| compound | space group | case | functional | remark | result |
|---|---|---|---|---|---|
| GaAs | F-43m | under a constant hydrostatic pressure of 8 GPa, in tension along [100], other stresses relaxed, stress and strain counted from the hydrostatic state | RPBE | not checked against measurements; in r2SCAN an instability sets in before the peak | ideal tensile strength (ITS, first local maximum in true stress) 20.3 GPa; ε$_{eng}$ at peak tensile stress 27.5 % |
| elemental silicon (Si) | #227 | in tension along [100], other stresses relaxed | r2SCAN | this method missed its lab check | ideal tensile strength (ITS, first local maximum in true stress) 30.6 GPa; ratio of theoretical strength to Young's modulus (σ$_{th}$/E) 0.225 |
| aluminium nitride (AlN) | #186 | ordered alloy with scandium at a site fraction x = 1/6 on the aluminum sublattice, wurtzite structure, neutral Al5ScN6 cell of symmetry P31m, in tension along [0001], other stresses relaxed | HSE06 on r2SCAN geometries | not checked against measurements; earlier instabilities weren't tested | tensile σ$_{ideal}$ (estimated at r2SCAN ε$_{peak}$) 36.5 GPa |